DFT results

Crystal; Space group; Functional; Remark; Mixing enthalpy with respect to Pm Cd8S4Se3Te and Pm Zn8S4Se3Te [meV per atom]
Zn4Cd4S4Se3Te; Pm; PBEsol; doubtful: it includes the strain energy of another functional's geometry; 12.79